Calculated properties

single Nb-for-Cu substitution 1.0 Å under the terminating Al plane of θ-CuAl₂(001) by rev-vdW-DF2 (remark: this method missed its lab check on pure metals) -> substitutional energy of Nb at the Cu site (μ_Nb and μ_Cu from the pure solids) 0.91 eV
GeH₂F-SiH₃ cluster model of SiGe in the second intermediate state of germanium–silicon bond scission by HF₂⁻ in water, 3 further explicit waters, etchant at 1 mol/L, associative path; at this point: with the bond broken and a new group on the center by B3LYP-D4/C-PCM -> germanium–silicon separation along the bond to the leaving group 3.440 Å
fluorine-passivated α-Al₂O₃(0001) with 15.3 fluorine atoms per nm², ligand transfer F* + Zn(C2H5)2 → C2H5* + ZnF(C2H5), which hands C2H5 to a top Al atom (originally bonded to 3 O and 3 F), 1.37 nm² cell by rev-vdW-DF2//r2SCAN+rVV10 (remark: r2SCAN+rVV10 missed its lab check on barriers) -> ΔE‡ relative to the adsorbed state 1.68 eV, transition-state energy relative to the separated reactants 1.33 eV, E_TS − E_products(ads) 0.34 eV, overall activation energy with desorption included, taken as the largest climb from any state to a later one 2.20 eV
Ti5Si3 (P63/mcm), Ge on Si's site by optB86b-vdW on r2SCAN geometries (remark: not checked against measurements) -> solution energy of Ge relative to bulk Ge and bulk Si 0.13 eV
interstitial oxygen in amorphous indium gallium zinc oxide (In:Ga:Zn = 4:2:3), at a site where it rests at charge 0 as a peroxide ion, with O bonded to Zn at 1.91 Å, In at 2.18 Å, and O bonded to In at 2.22 Å, In at 2.28 Å, In at 2.31 Å by DD-PBE0 (remark: a learned potential made the glass; not checked against measurements, and a related check on crystals missed; a single hole may be bound too weakly; one site in one model; a lower form of another sort isn't counted) -> effective correlation energy U -0.68 eV
amorphous In-Zn oxide (In:Zn = 1:2), O atom (neighbours Zn at 1.92 Å (which has 4 O), Zn at 1.98 Å (5 O), In at 2.07 Å (6 O)), defect-free, quenched sample 3, 1 eV broadening, energy scale calibrated to ZnO's measured peak by LAK with a full core hole on r2SCAN geometries (remark: not checked against measurements; a learned potential made the glass) -> O K-edge absorption cross section at the 1st of 3 peaks 1.22 Mb, oxygen K-edge photoabsorption cross section at peak 2 of 3 0.56 Mb, oxygen K-edge X-ray absorption cross section at peak 3 of 3 0.48 Mb
Ta4N5 (I4/m), dissolved Ru, rich limits set by the pure elements or spontaneous vacancies, ignoring other compounds by PBEsol on r2SCAN geometries (remark: not checked against measurements; this route is in doubt) -> Ta-rich equilibrium activation enthalpy of interstitial diffusion, with its most stable site as the zero of energy 5.69 eV, N-rich equilibrium activation enthalpy of interstitial diffusion, with its most stable site as the zero of energy 6.46 eV
barium metatitanate (P4mm, no. 99), tetragonal perovskite structure, in tension along [111], other stresses relaxed by DFT (r2SCAN) (remark: in r2SCAN the structure is unstable, or nearly so, even before it's strained) -> volume change at 1% tensile strain 0.8 %, volume change at 1.38% tensile strain 1.1 %, volume change at 1.75% tensile strain 1.4 %, volume change at 2.5% tensile strain 2.0 %, volume change at 5% tensile strain 4.2 %, volume change at 7.5% tensile strain 6.4 %
2H-MoSe₂ (space group P63/mmc) doped with 2.0×10²¹ cm⁻³ fluorine occupying 6.25% of the selenium sites, bulk layered crystal, periodic array of neutral dopants, at the undoped r2SCAN+rVV10 lattice, site symmetry m, no spin-orbit coupling by LAK on r2SCAN+rVV10 geometries (remark: not checked against measurements; another form is close in energy, and other methods may prefer it) -> shift on doping of the fourth-lowest level into which the conduction band edge splits (majority spin) 0.092 eV, spectral weight of the fourth-lowest level into which the conduction band edge splits (majority spin) 18 %, shift on doping of the fifth-lowest level into which the conduction band edge splits (majority spin) 0.224 eV, spectral weight of the fifth-lowest level into which the conduction band edge splits (majority spin) 23 %
near-interface oxygen vacancy in a-La₂O₃/a-SiO₂, 1.6 Å into the amorphous SiO2 from interface 1, at a site bonded to 2 Si by hybrid DFT (HSE06) (remark: one site in one model; the defect moves or rebonds away from this site; not converged with the cell's size; this method missed its lab check; includes rebonding) -> mass-weighted displacement ΔQ between charge states +2 and 0 28.4 amu^½ Å
cobalt metal (Fm-3m, no. 225), pair of substitutional titanium (replacing cobalt) and interstitial carbon atoms, 108-site supercell by RPBE on rescaled r2SCAN geometries (remark: not checked against measurements) -> binding energy of the lowest-energy configuration found (positive = attractive) 0.127 eV
pre-reaction complex of the gas-phase protolysis RuF₅ + (CH₃)₃CNH₂ → Ru((CH₃)₃CNH)F₄ + HF, quartet by PW6B95-D3(BJ)//ωB97X-D3(BJ) (remark: not checked against measurements) -> enthalpy relative to the separated reactants at 298 K -233.9 kJ mol⁻¹
α-cristobalite SiO₂(101) surface with 4.9 single silanol groups per nm², band of the rock of CH3 bonded to C (mixed with the skeletal bend at N bonded to two C and Hf; the 7th highest in wavenumber of 7 such; one mode per cell) at the reacting site after the step O-H* + Hf(NEt2)4 → O-Hf(NEt2)3* + HNEt2, 1.6 nm² cell by DFT (PBEsol) (remark: such values missed their lab check in r2SCAN+rVV10; the product may have lower forms; less sure, as it couples to atoms that were held) -> harmonic normal-mode frequency 355 cm-1
clean TiN(100) slab, intact adsorbed MgCp2, coverage 0.86 per nm² by r2SCAN on r2SCAN+rVV10 geometries (remark: partly dissociated, with a bond stretched by over 18%) -> work function with the adsorbate present 3.00 eV
bare Si(111), with adatoms and rest atoms (2×2), etch step COF2(g) → COF (on 1 Si) + F (on 1 Si) (COF2 breaking its C-F bond), 1.54 nm² cell by r2SCAN+rVV10 (remark: not checked against measurements; a barrierless path may exist; a higher saddle may lie on the way; other bonds change too; the path starts from an adduct; the saddle covers only a later part of the step) -> forward activation energy, relative to the initial state (IS) 1.07 eV, transition-state energy relative to the separated reactants -0.57 eV
second transition state in the aqueous cleavage of the B-N bond of B(NH2)(OH)-NHB(NH2)2 (a cluster model of boron nitride) by water, 3 further explicit waters, in pure water, associative path; at this point: 3 H transfers by B3LYP-D4/C-PCM -> boron–nitrogen separation along the bond to the leaving group 1.490 Å, magnitude of the imaginary frequency ν‡ 1005 cm-1
amorphous phase of In-Ga-Zn-O with 1:2:1 cation stoichiometry, In atom (bonded to 5 O at 2.06 to 2.19 Å), defect-free, quenched sample 5 by DFT (r2SCAN) (remark: such values missed their lab check, which had only other elements; a learned potential made the glass) -> ¹¹⁵In nuclear quadrupole coupling constant (C_Q) 329 MHz, asymmetry parameter of the nuclear quadrupole interaction 0.35
H loss from SiH₃CH₃* to give SiH₂CH₃* and H* on the Si-terminated (10-12) facet of TaSi₂ already carrying 17.7 Ta adatoms per nm², 1.53 nm² cell by harmonic transition-state theory on optB88-vdW//rev-vdW-DF2 (remark: the same calculation in rev-vdW-DF2 missed its lab check on clean surfaces' barriers; the layer has a lower arrangement that the search missed; further bonds break past the saddle) -> common logarithm of the reaction probability per molecule striking the surface from the gas at 300 °C 0.0
clean (-111) facet of m-HfO₂, band of the rock of CH3 bonded to N (the highest in wavenumber of 3 such; 2 modes per cell) at the reacting site after the step SiMe2(NMe2)2 → SiMe2(NMe2)* + NMe2*, 1.3 nm² cell by DFT (PBEsol) (remark: such values missed their lab check in r2SCAN+rVV10; the product may have lower forms) -> mean harmonic wavenumber weighted by IR intensity 1208 cm-1
NbB2 (P6/mmm), interstitial Mn by optB86b-vdW on r2SCAN geometries (remark: not checked against measurements; it pushes an atom of B off its site) -> Mn defect formation energy (reference: elemental bulk Mn) 5.55 eV
the aqueous cleavage of the Si-N bond of Si(OSiH3)(NH2)2-NHSiH3 (a cluster model of silicon oxynitride) by HF2⁻ with NH4⁺, 3 further explicit waters, etchant at 1 mol/L, its parts already together, associative path by LC-ωPBE-D3(BJ)/SMD//B3LYP-D4 (remark: this method missed its lab check; probably overstates the barrier, as another protonated group would leave first; another path, with a much lower barrier, may be taken instead; ωB97M-V's Si-N barriers are far below those from measured etch rates) -> ΔG‡ at 25 °C (maximum rise in G from the reactants or any prior minimum) 63.2 kJ mol⁻¹, log₁₀(k_TST/s⁻¹) per bond (25 °C, [preassociated etchant] = 1 M) 1.7
interstitial H in amorphous In-Y oxide (In:Y = 5:1), mean over sites by hybrid DFT (HSE06) (remark: a learned potential made the glass; not checked against measurements) -> minimum one-hop energy barrier, proton to another O atom, q = +1 0.68 eV
Ruddlesden-Popper Sr4Ti3O10 with 4 Pb for Sr in 2 formula units, lowest arrangement found, stress-free, space group P1, the ideal Ruddlesden-Popper cell's axes a ≤ b by DFT-LDA (remark: the same calculation in PBEsol on the r2SCAN+rVV10 structure missed its lab check) -> aa component of the electronic dielectric tensor 7.00, high-frequency dielectric constant along b 6.56, cc component of the high-frequency dielectric tensor ε_∞ 6.83
amorphous phase of In-Ga-Zn-O with 4:1:1 cation stoichiometry, In atom (bonded to 6 O at 2.13 to 2.53 Å), defect-free, quenched sample 7 by HSE06 on r2SCAN geometries (remark: such values missed their lab check, which had only other elements; a learned potential made the glass) -> ¹¹⁵In nuclear quadrupole coupling constant (C_Q) 179 MHz